Crystal	Case	Method	Remark	Weakening of adsorption relative to the clean surface (positive if weaker) [eV]
Ru(acac)3 adsorbed on Ru(10-15) precovered with 10.6 B per nm²	1.69 nm² cell, acac: acetylacetonate	optB88-vdW//rev-vdW-DF2	the same calculation in rev-vdW-DF2 missed its lab check on clean surfaces; the surface itself rearranges; the program warned about an electronic state; the search may have missed a lower arrangement of the layer; the clean surface was searched harder than the layer; it binds differently on the clean surface	2.48